Calculated properties

[r2SCAN+rVV10] Zn2In2Se5 in C2: density = 5.38 g/cm³, energy above competing phases = 7 meV/atom, cohesive energy = 3.21 eV/atom
[PBEsol+DMFT at 600 K with a fixed double counting, paramagnetic] Mn2Al2Sn3Si2 in Immm, double counting: fixed, bands: pbesol, kelvin: 600: paramagnet's gap by DMFT = 0.0 eV, mass enhancement by DMFT = 1.15, electronic heat capacity coefficient γ by DMFT, per formula unit = 10.3 mJ/(mol K²), lasting local moment by DMFT = 0.17 μB, largest instantaneous local moment along one axis by DMFT = 1.79 μB
[r2SCAN+U] NdMn3V4O12 in Im-3 (remark: 4f levels left out): theoretical least direct gap = 0.45 eV
[r2SCAN+rVV10] Ti3Cu3Sb4 in Fdd2: theoretical band gap = 0.00 eV
[DFT (r2SCAN)] Co10Be11Al5 in P4/mmm: shear modulus = 136 GPa, Young's modulus = 327 GPa
[DFT (r2SCAN)] La2MgMn2P2N2 in I4/mmm, (107) surface plane: surface energy = 1.08 J/m²
[DFT (r2SCAN)] Mn2Cu3Ga in R-3m, (11-23) surface plane: surface energy = 1.72 J/m²
[DFT (PBEsol)] half-Heusler MgCuSb in F-43m, species: N2, one step: N2: energy given off on taking up N2 = 1.59 eV per molecule, mass that the first step takes up as N2 = 2.2 %